DFT results

Formula, Case, Theory, Ir-Br separation at the saddle point (bond formed in the reaction) [Å], "r‡(Ir-Br), shorter of two cleaved bonds [Å]", "Ir-Br distance at the transition state, a bond that the reaction breaks, longer of two [Å]", "ω_imag at the TS, lower bound on its absolute value [cm-1]"
Ir(111) with 3.9×10¹⁴ Br/cm² on its terrace, "etch step *IrBr + *Br → IrBr2(g) (the Ir is an adatom, and takes Br from the terrace), 1.02 nm² cell", r2SCAN+rVV10, 3.31, 3.01, 3.40, 51